DFT results

formula; space group; case; functional; remark; result
Pt8NiPd; P4/m, tetragonal; +1.6% biaxial strain in the (001) plane; r2SCAN; -; mean in-plane stress, positive in tension 3.261 GPa
Na2MnSnI6; R3, rhombohedral; -; PBEsol; -; "lattice constant a 7.755 Å; lattice constant c 20.67 Å; density 4.540 g/cm³; mean distance to the nearest neighbour 2.942 Å"
K2Be2PAs; P-6m2; -; rSCAN; -; hole mass (harmonic mean over directions) 0.365 m_e
Na2MgZrTe4; P2/m, monoclinic; -; HISS; -; calculated band gap 1.0 eV
Sc3Tl2InTe6; C2/m, monoclinic; -; PBEsol; -; lowest optical phonon at the zone centre (negative if imaginary) 39.13 cm⁻¹
In3GaSbAs3; Amm2, orthorhombic; -; AM05; -; volume 29 Å³/atom
Ta7Cr; Cmmm; -; r2SCAN; -; density of states within about 0.2 eV of the Fermi level 1.234 states/eV per atom
AgCu5; P4/mmm, tetragonal; -; HSE06; -; bulk modulus 117 GPa
spinel ZnGa2O4; Fd-3m; -0.5% uniaxial strain along [111]; GFN1-xTB (tight binding); -; "energy relative to the unstrained cell 0.117 meV/atom; uniaxial stress, positive in tension -0.646 GPa"
MoN (molybdenum mononitride); P63/mmc, hexagonal; +1.2% biaxial strain in the (10-10) plane; PET-OMAD-S (machine-learned potential); -; lowest optical phonon at the zone centre (negative if imaginary) 110.7 cm⁻¹
CdZnO2; P63/mmc, hexagonal; -; PBEsol; -; calculated smallest direct gap 0.346 eV
PtSeTe; P-3m1; -1.5% uniaxial strain along [1-100]; r2SCAN+D3(BJ); without LO-TO splitting; highest zone-center phonon frequency 211 cm-1
GeS2 (germanium(IV) sulfide); P3121, trigonal; -0.75% biaxial strain in the (0001) plane; PBEsol; -; lowest optical phonon at the zone centre (negative if imaginary) 54.67 cm⁻¹
MgBeZn2Te4; R3m, rhombohedral; -1.6% biaxial strain in the (10-10) plane; r2SCAN+D4; -; "energy relative to the unstrained cell 4.246 meV/atom; mean in-plane stress, positive in tension -1.540 GPa"
Fr2MoCuI6; Fm-3m, cubic; at 1 GPa; HSE06; not the ground state; largest spin moment on one atom 2.586 μB
ZrHfNbN3; P3m1; -; PBEsol; -; "elastic constant C33 451.7 GPa; elastic constant C44 220.9 GPa; Poisson's ratio (Hill average) 0.259; longitudinal speed of sound in a polycrystal 7.183 km/s; transverse speed of sound in a polycrystal 4.096 km/s; elastic Debye temperature 605.3 K"
Ru2RhAl; P2/m, monoclinic; -; HSE06; doubtful: it includes the strain energy of another functional's geometry; formation energy -0.3 eV/atom
BaSrGe; F-43m; on the lattice of BaSrSi; LDA; -; calculated band gap 0.0 eV
NbMo3CN; Imm2; -; rev-vdW-DF2; doubtful: it includes the strain energy of another functional's geometry; formation energy -0.4 eV/atom
NaBa2TaO5; Immm, orthorhombic; -; r2SCAN; without LO-TO splitting; highest zone-center phonon frequency 689 cm-1
NiSnO3 (nickel(II) stannate); R-3, rhombohedral; -1.5% uniaxial strain along [11-20]; HSE06; -; volume 11 Å³/atom
ScZrTe; P4/nmm, tetragonal; -; MACE-MPA-0 (machine-learned potential); -; lowest optical phonon at the zone centre (negative if imaginary) 67.85 cm⁻¹
CdHgSn2S2; Pm, monoclinic; -; PET-OMat-S (machine-learned potential); doubtful: it relaxed to a cell whose proportions differ from the given one's by over 8%; volume 28 Å³/atom
LaPtZn; P-6m2, hexagonal; -; TM; -; volume 22 Å³/atom
LuAl3O6; R3; -; WC; doubtful: it includes the strain energy of another functional's geometry; formation energy -3.1 eV/atom
CsSbCl6 (cesium hexachloroantimonate(V)); R-3, rhombohedral; -2.4% biaxial strain in the (0001) plane; LDA; -; volume 26 Å³/atom
CaHe2HfF6; Fm-3m; -; PBEsol; -; formation energy -3.1 eV/atom
Ba4Cd2BiAs3; Cm, monoclinic; -; HSE06; -; formation energy -1.1 eV/atom
HfTa2NbC4; Pmm2, orthorhombic; on the lattice of HfTa2VC4; r2SCAN; -; density of states within about 0.2 eV of the Fermi level 0.300 states/eV per atom
TiNb2Pt; P42/mmc, tetragonal; -; PBEsol+DMFT; -; "largest lasting moment of a d shell in the paramagnet 0.148 μB; largest instantaneous moment of a d shell 1.738 μB; mass enhancement of the quasiparticles 1.146"
MgHfCu2; P4/mmm; -; LDA; -; volume 15 Å³/atom
MgCd2Zn2Te5; R3m; -; DD-PBE0; -; calculated smallest direct gap 1.619 eV